DFT results

Calculations on a RuCo2GeSi2(110) slab (P4mm) (slab thickness = 8.1 Å) with HSE yield an electronic DOS in a window of about ±0.2 eV centered on the Fermi energy of 0.250 states/eV per atom, a spin polarisation of the electronic states near the Fermi level of -11.94 % and a maximum site-projected spin moment of 1.312 Bohr magnetons.